Compound; Method; Remark; Minimum Ru-Ru internuclear distance [angstrom]
(43-73) twin grain boundary in hcp ruthenium; r²SCAN; a lower structure may exist; 2.37